First-principles data

crystal	symmetry	case	theory	result
tetragonal SnSi₄Ge₅	I4̄	+2% uniaxial strain along [100], other dimensions held	r2SCAN	avg. NN distance rNN 2.437 Å; d_min(Sn–first shell) 2.627 Å; maximum distance from Sn to its first-shell neighbors 2.637 Å
monoclinic GaScO₃	Cm	+3.6% shear strain between [001] and [010]	PBEsol	avg. NN distance rNN 1.937 Å; d_min(O–first shell) 1.860 Å; maximum distance from O to its first-shell neighbors 2.162 Å
trigonal MgZn₅O₆	P3m1	+2% biaxial strain in the (0001) plane, other dimensions held	PBE	avg. NN distance rNN 2.028 Å; d_min(Mg–first shell) 2.017 Å; maximum distance from Mg to its first-shell neighbors 2.022 Å
Sn₃S₄Se₂	-	atomically thin sheet, +1.5% biaxial strain in its plane	PBEsol	avg. NN distance rNN 2.614 Å; vertical distance between the top and bottom atoms 3.067 Å; d_min(Se–first shell) 2.694 Å; maximum distance from Se to its first-shell neighbors 2.711 Å
tetragonal In₂AlP₂Sb	I4̄m2	+1.5% biaxial strain in the (001) plane, other dimensions held	PBE	avg. NN distance rNN 2.582 Å; d_min(Al–first shell) 2.477 Å; maximum distance from Al to its first-shell neighbors 2.477 Å
tetragonal CuIn₂Te₄	I4̄	+2% biaxial strain in the (100) plane, other dimensions held	PBEsol	avg. NN distance rNN 2.632 Å; d_min(In–first shell) 2.812 Å; maximum distance from In to its first-shell neighbors 2.825 Å
rhombohedral Ta₃WMo₃	R3m	-2.25% biaxial strain in the (0001) plane, other dimensions held	PBEsol	avg. NN distance rNN 2.686 Å; d_min(Mo–first shell) 2.677 Å; maximum distance from Mo to its first-shell neighbors 2.767 Å
orthorhombic CdHg₂ZnTe₄	Pmm2	+2.4% uniaxial strain along [001], other dimensions held	r2SCAN	avg. NN distance rNN 2.767 Å; d_min(Hg–first shell) 2.860 Å; maximum distance from Hg to its first-shell neighbors 2.864 Å
SnBiSbTe₄	-	atomically thin sheet, +3% biaxial strain in its plane	PBE	avg. NN distance rNN 3.136 Å; vertical distance between the top and bottom atoms 10.89 Å; d_min(Bi–first shell) 3.103 Å; maximum distance from Bi to its first-shell neighbors 3.320 Å
trigonal Mg₄GeSiO₈	P3m1	+3% biaxial strain in the (0001) plane, other dimensions held	PBE	avg. NN distance rNN 1.842 Å; d_min(Mg–first shell) 2.089 Å; maximum distance from Mg to its first-shell neighbors 2.380 Å
orthorhombic SbBN₂	Amm2	on the lattice of AlBN2	rev-vdW-DF2	avg. NN distance rNN 1.505 Å; avg. NN distance at the Sb site (3 neighbors) 1.920 Å
monoclinic SiCl₃	C2/m	+6.75% shear strain between [010] and [100]	r2SCAN+D3(BJ)	avg. NN distance rNN 2.029 Å; d_min(Cl–first shell) 2.027 Å; maximum distance from Cl to its first-shell neighbors 2.031 Å
LaNbO4	P-4m2	on the lattice of YNbO4	r2SCAN	avg. NN distance rNN 2.137 Å; avg. NN distance at the La site (4 neighbors) 2.270 Å
trigonal SnSi₂	P3m1	on the lattice of GeSi2	PBEsol	avg. NN distance rNN 2.347 Å; avg. NN distance at the Sn site (4 neighbors) 2.433 Å
α-AlAsO₄	-	+3% biaxial strain in the (0001) plane, other dimensions held	PBE	avg. NN distance rNN 1.722 Å; d_min(As–first shell) 1.709 Å; maximum distance from As to its first-shell neighbors 1.712 Å
layered perovskite Sr2RuO4	I4/mmm	+1.6% biaxial strain in the (001) plane, other dimensions held	PBE	avg. NN distance rNN 2.146 Å; d_min(Sr–first shell) 2.467 Å; maximum distance from Sr to its first-shell neighbors 2.795 Å
InS	-	sheet, -1% biaxial strain in its plane	r2SCAN	avg. NN distance rNN 2.520 Å; vertical distance between the top and bottom atoms 3.144 Å; d_min(S–first shell) 2.520 Å; maximum distance from S to its first-shell neighbors 2.587 Å
orthorhombic W₂MoSi₆	C222	+2.4% biaxial strain in the (100) plane, other dimensions held	PBE	avg. NN distance rNN 2.624 Å; d_min(Mo–first shell) 2.631 Å; maximum distance from Mo to its first-shell neighbors 2.765 Å
trigonal HfSn₂Se₆	P3̄m1	on the lattice of HfPt2Se6	rev-vdW-DF2	avg. NN distance rNN 2.673 Å; avg. NN distance at the Sn site (6 neighbors) 2.685 Å
EuTlSSe	R3m	on the lattice of YbTlSSe	PBE	avg. NN distance rNN 2.894 Å; avg. NN distance at the Eu site (6 neighbors) 2.847 Å
cubic perovskite BaNbO3	Pm-3m	+3% shear strain between [110] and [001]	PBEsol	avg. NN distance rNN 2.204 Å; d_min(O–first shell) 2.041 Å; maximum distance from O to its first-shell neighbors 2.041 Å
YAl5N6	R32	on the lattice of ScAl5N6	PBE	avg. NN distance rNN 1.917 Å; avg. NN distance at the Y site (5 neighbors) 2.194 Å
Mg2GeSnO6	Cc	+1.5% biaxial strain in the (100) plane, other dimensions held	r2SCAN	avg. NN distance rNN 1.876 Å; d_min(Ge–first shell) 1.746 Å; maximum distance from Ge to its first-shell neighbors 1.807 Å
zinc-blende ZnO	-	-1.5% biaxial strain in the (111) plane, other dimensions held	PBE	avg. NN distance rNN 1.977 Å; d_min(O–first shell) 1.977 Å; maximum distance from O to its first-shell neighbors 1.978 Å
Hg7S4Se3	R3m	on the lattice of Cd7S4Se3	r2SCAN	avg. NN distance rNN 2.576 Å; avg. NN distance at the Hg site (4 neighbors) 2.596 Å
tetragonal Al₂Au	I4/mcm	on the lattice of Al2Cu	PBEsol	avg. NN distance rNN 2.465 Å; avg. NN distance at the Au site (10 neighbors) 2.557 Å
monoclinic ScIn₄GaN₆	C2/m	-2.4% biaxial strain in the (001) plane, other dimensions held	PBEsol	avg. NN distance rNN 2.196 Å; d_min(In–first shell) 2.236 Å; maximum distance from In to its first-shell neighbors 2.323 Å
SrMg3	P63/mmc	+2.25% biaxial strain in the (0001) plane, other dimensions held	r2SCAN	avg. NN distance rNN 3.302 Å; d_min(Mg–first shell) 3.205 Å; maximum distance from Mg to its first-shell neighbors 4.208 Å
Hf₂VSnS₈	-	atomically thin sheet	PBEsol	avg. NN distance rNN 2.455 Å; vertical distance between the top and bottom atoms 3.306 Å; unit cell dimension a 3.533 Å; cell parameter along the b axis 12.22 Å; avg. NN distance at the V site (6 neighbors) 2.393 Å
orthorhombic TiNbGa₂	Pmmm	-2.25% biaxial strain in the (001) plane, other dimensions held	LDA	avg. NN distance rNN 2.706 Å; d_min(Ga–first shell) 2.694 Å; maximum distance from Ga to its first-shell neighbors 2.850 Å
ZnFe2O4	I41/amd	on the lattice of CdFe2O4	PBEsol	avg. NN distance rNN 2.035 Å; avg. NN distance at the Zn site (4 neighbors) 2.056 Å
orthorhombic W₂Ni₃Co₃	Amm2	on the lattice of W2Rh3Co3	PBEsol	avg. NN distance rNN 2.588 Å; avg. NN distance at the Ni site (12 neighbors) 2.618 Å